Simulation summary

MoReS2Se2 (P-6m2, hexagonal) by PBE+D3(BJ) -> density of states within about 0.2 eV of the Fermi level 0.389 states/eV per atom